First-principles data

amorphous In-Zn oxide (In:Zn = 1:2), O atom (bonded to 1 In and 3 Zn; 3.02 Å from the defect) at interstitial H (charge -1; as H on metal; nearest metals Zn at 1.6 Å, Zn at 1.8 Å, Zn at 2.3 Å, Zn at 3.1 Å and In at 3.3 Å) by r2SCAN meta-GGA (remark: not checked against measurements; a learned potential made the glass; usually not the lowest form at this charge; includes a lasting rearrangement of the glass; without the cell's charged background, about 0.2 eV higher per unit of positive charge; with the core hole its sign may differ) => initial-state ΔBE(O 1s) vs. the O mean in the defect-free film -0.45 eV, O 1s binding energy shift without final-state effects, relative to the same atom in the absence of the defect -0.07 eV
amorphous mixed oxide of indium, gallium and zinc in the atomic proportions 5:1:6, O atom (bonded to 4 Zn; 3.57 Å from the defect) at interstitial H (charge -1; as a hydroxyl; nearest metals Zn at 2.4 Å, In at 2.6 Å, In at 2.8 Å, In at 2.9 Å and In at 3.1 Å) by r2SCAN meta-GGA (remark: not checked against measurements; a learned potential made the glass; metals trap two of the electrons, and in HSE06 such forms are almost never as stable as charge +1; includes a lasting rearrangement of the glass; without the cell's charged background, about 0.2 eV higher per unit of positive charge; with the core hole its sign may differ) => initial-state ΔBE(O 1s) vs. the O mean in the defect-free film -0.22 eV, O 1s binding energy shift without final-state effects, relative to the same atom in the absence of the defect 0.12 eV
amorphous InGaZnO₄ quenched at 270 K/ps, O atom (bonded to 2 In and 2 Zn; 3.70 Å from the defect) at an O vacancy (charge 0; the missing O was bonded to 1 In, 1 Ga and 1 Zn; nearest metals Ga at 1.6 Å, In at 2.4 Å, Zn at 2.5 Å, Zn at 2.8 Å and In at 3.0 Å) by r2SCAN meta-GGA (remark: not checked against measurements; a learned potential made the glass; it may ionize in a larger cell; with the core hole its sign may differ) => initial-state ΔBE(O 1s) vs. the O mean in the defect-free film 0.00 eV, O 1s binding energy shift without final-state effects, relative to the same atom in the absence of the defect -0.01 eV
amorphous In-Ga oxide (In:Ga = 1:1), O atom (bonded to 2 In and 1 Ga; 3.71 Å from the defect) at an O vacancy (charge 0; the missing O was bonded to 3 In; nearest metals In at 1.7 Å, In at 1.9 Å, In at 2.6 Å, Ga at 3.4 Å and Ga at 3.5 Å) by r2SCAN meta-GGA (remark: not checked against measurements; a learned potential made the glass; with the core hole its sign may differ) => initial-state ΔBE(O 1s) vs. the O mean in the defect-free film -0.07 eV, O 1s binding energy shift without final-state effects, relative to the same atom in the absence of the defect -0.08 eV
non-crystalline In-Zn oxide of metal composition In:Zn = 1:3, O atom (bonded to 3 In and 2 Zn; to 2 In and 2 Zn without the defect; 3.31 Å from the defect) at interstitial H (charge -1; as H on metal; nearest metals Zn at 1.6 Å, Zn at 1.9 Å, In at 2.9 Å, Zn at 3.0 Å and Zn at 3.0 Å) by r2SCAN meta-GGA (remark: not checked against measurements; a learned potential made the glass; usually not the lowest form at this charge; without the cell's charged background, about 0.2 eV higher per unit of positive charge; with the core hole its sign may differ) => initial-state ΔBE(O 1s) vs. the O mean in the defect-free film -0.28 eV, O 1s binding energy shift without final-state effects, relative to the same atom in the absence of the defect -0.27 eV
amorphous mixed oxide of indium, gallium and zinc in the atomic proportions 1:3:6, O atom (neighbours Zn at 1.86 Å (which has 3 O), Zn at 2.00 Å (4 O), Zn at 2.03 Å (4 O), In at 2.17 Å (5 O); 2.91 Å from the defect) at an O vacancy holding one H (charge +1; as H on metal; the missing O was bonded to 1 In and 2 Zn; nearest metals Zn at 1.9 Å, In at 2.1 Å, Zn at 2.4 Å, Zn at 3.0 Å and Zn at 3.0 Å) by r2SCAN meta-GGA (remark: not checked against measurements; a learned potential made the glass; without the cell's charged background, about 0.2 eV higher per unit of positive charge; with the core hole its sign may differ) => initial-state ΔBE(O 1s) vs. the O mean in the defect-free film 0.77 eV, O 1s binding energy shift without final-state effects, relative to the same atom in the absence of the defect 0.47 eV
amorphous In-Ga-Zn oxide (In:Ga:Zn = 5:1:3), O atom (bonded to 3 In and 1 Zn; 2.80 Å from the defect) at an O vacancy holding one H (charge +1; as H on metal; the missing O was bonded to 3 In and 1 Zn; nearest metals In at 2.0 Å, In at 2.2 Å, Zn at 2.2 Å, In at 2.7 Å and In at 3.5 Å) by r2SCAN meta-GGA (remark: not checked against measurements; a learned potential made the glass; without the cell's charged background, about 0.2 eV higher per unit of positive charge; with the core hole its sign may differ) => initial-state ΔBE(O 1s) vs. the O mean in the defect-free film 0.32 eV, O 1s binding energy shift without final-state effects, relative to the same atom in the absence of the defect 0.24 eV
non-crystalline In-Zn oxide of metal composition In:Zn = 2:1, O atom (bonded to 3 In and 1 Zn; 2.68 Å from the defect) at interstitial H (charge -1; as a hydroxyl; nearest metals In at 2.3 Å, Zn at 2.3 Å, In at 2.4 Å, In at 2.5 Å and In at 2.9 Å) by r2SCAN meta-GGA (remark: not checked against measurements; a learned potential made the glass; it may ionize in a larger cell; metals trap two of the electrons, and in HSE06 such forms are almost never as stable as charge +1; includes a lasting rearrangement of the glass; without the cell's charged background, about 0.2 eV higher per unit of positive charge; with the core hole its sign may differ) => initial-state ΔBE(O 1s) vs. the O mean in the defect-free film 0.02 eV, O 1s binding energy shift without final-state effects, relative to the same atom in the absence of the defect -0.06 eV
amorphous In-Ga-Zn oxide (In:Ga:Zn = 1:1:4), O atom (bonded to 1 In and 3 Zn; 3.09 Å from the defect) at an O vacancy holding one H (charge +1; as H on metal; the missing O was bonded to 4 Zn; nearest metals Zn at 2.0 Å, Zn at 2.0 Å, Zn at 2.0 Å, Zn at 3.0 Å and Zn at 3.4 Å) by r2SCAN meta-GGA (remark: not checked against measurements; a learned potential made the glass; without the cell's charged background, about 0.2 eV higher per unit of positive charge; with the core hole its sign may differ) => initial-state ΔBE(O 1s) vs. the O mean in the defect-free film -0.24 eV, O 1s binding energy shift without final-state effects, relative to the same atom in the absence of the defect -0.02 eV
amorphous mixed oxide of indium, gallium and zinc in the atomic proportions 3:1:2, O atom (bonded to 4 In; 3.14 Å from the defect) at an O vacancy holding one H (charge +1; as H on metal; the missing O was bonded to 3 In and 1 Zn; nearest metals Zn at 2.0 Å, In at 2.2 Å, In at 2.5 Å, In at 2.5 Å and In at 3.6 Å) by r2SCAN meta-GGA (remark: not checked against measurements; a learned potential made the glass; without the cell's charged background, about 0.2 eV higher per unit of positive charge; with the core hole its sign may differ) => initial-state ΔBE(O 1s) vs. the O mean in the defect-free film -0.13 eV, O 1s binding energy shift without final-state effects, relative to the same atom in the absence of the defect 0.13 eV
amorphous mixed oxide of indium, gallium and zinc in the atomic proportions 4:2:3, O atom (bonded to 3 In; 3.43 Å from the defect) at interstitial H (charge +1; as a hydroxyl; nearest metals Zn at 2.4 Å, In at 2.4 Å, In at 2.7 Å, In at 2.8 Å and In at 3.0 Å) by r2SCAN meta-GGA (remark: not checked against measurements; a learned potential made the glass; without the cell's charged background, about 0.2 eV higher per unit of positive charge; with the core hole its sign may differ) => initial-state ΔBE(O 1s) vs. the O mean in the defect-free film -0.28 eV, O 1s binding energy shift without final-state effects, relative to the same atom in the absence of the defect 0.11 eV
amorphous In-Ga-Zn oxide (In:Ga:Zn = 10:1:1), O atom (bonded to 3 In and 1 Zn; 2.22 Å from the defect) at an O vacancy (charge +2; the missing O was bonded to 3 In; nearest metals In at 2.3 Å, In at 2.5 Å, In at 3.0 Å, In at 3.2 Å and In at 3.5 Å) by r2SCAN meta-GGA (remark: not checked against measurements; a learned potential made the glass; without the cell's charged background, about 0.2 eV higher per unit of positive charge; with the core hole its sign may differ) => initial-state ΔBE(O 1s) vs. the O mean in the defect-free film 0.43 eV, O 1s binding energy shift without final-state effects, relative to the same atom in the absence of the defect 0.38 eV
amorphous mixed oxide of indium, gallium and zinc in the atomic proportions 2:1:1, O atom (neighbours In at 2.09 Å (which has 5 O), In at 2.16 Å (6 O), Zn at 2.33 Å (5 O), In at 2.38 Å (6 O); 2.59 Å from the defect) at interstitial H (charge -1; as H on metal; nearest metals Ga at 1.6 Å, Zn at 2.4 Å, In at 2.7 Å, In at 3.3 Å and In at 3.3 Å) by r2SCAN meta-GGA (remark: not checked against measurements; a learned potential made the glass; usually not the lowest form at this charge; without the cell's charged background, about 0.2 eV higher per unit of positive charge; with the core hole its sign may differ) => initial-state ΔBE(O 1s) vs. the O mean in the defect-free film -0.72 eV, O 1s binding energy shift without final-state effects, relative to the same atom in the absence of the defect -1.02 eV
amorphous mixed oxide of indium, gallium and zinc in the atomic proportions 1:1:2, O atom (neighbours Ga at 1.83 Å (which has 4 O), Zn at 1.89 Å (4 O), Zn at 1.95 Å (4 O)), pristine, quenched model 1 by r2SCAN meta-GGA (remark: not checked against measurements; a learned potential made the glass) => initial-state ΔBE(O 1s) vs. the O mean in the defect-free film -0.24 eV
amorphous mixed oxide of indium, gallium and zinc in the atomic proportions 2:1:2, O atom (bonded to 4 In; 3.32 Å from the defect) at interstitial H (charge +1; as a hydroxyl; nearest metals Zn at 2.5 Å, Zn at 2.5 Å, Zn at 2.5 Å, In at 2.6 Å and In at 2.7 Å) by r2SCAN meta-GGA (remark: not checked against measurements; a learned potential made the glass; the structure isn't a minimum in HSE06; without the cell's charged background, about 0.2 eV higher per unit of positive charge; with the core hole its sign may differ) => initial-state ΔBE(O 1s) vs. the O mean in the defect-free film -0.19 eV, O 1s binding energy shift without final-state effects, relative to the same atom in the absence of the defect 0.10 eV
non-crystalline In-Ga oxide of metal composition In:Ga = 1:2, O atom (bonded to 3 Ga; 2.87 Å from the defect) (the lower in shift of 2 such) at an O vacancy (charge 0; the missing O was bonded to 2 In and 1 Ga; nearest metals Ga at 1.6 Å, In at 1.9 Å, In at 2.4 Å, Ga at 3.0 Å and Ga at 3.4 Å) by r2SCAN meta-GGA (remark: not checked against measurements; a learned potential made the glass; with the core hole its sign may differ) => initial-state ΔBE(O 1s) vs. the O mean in the defect-free film 0.07 eV, O 1s binding energy shift without final-state effects, relative to the same atom in the absence of the defect -0.10 eV